r2SCAN run on La3Y3Mg2InAl3 (space group Imm2, #44) finished: average nearest-neighbor distance around Mg (CN = 8) = 3.288 Å